When BaPbTiSnO6 (P42/mmc) is calculated with DFT-PBEsol, the cell volume per atom is 13.2 Å3/atom.

We ran DFT-PBEsol on a sheet of SnGeBi4Te8 (+2% uniaxial strain along a shortest lattice vector) and found that its a-axis lattice constant is 4.411 Å, its lattice constant b is 7.476 Å, its average nearest-neighbor distance is 3.023 Å, its thickness d from the bottommost to the topmost atom is 10.99 Å, its smallest first-neighbour distance of tellurium is 2.993 Å and its longest Te–neighbour distance in the first coordination sphere is 3.279 Å.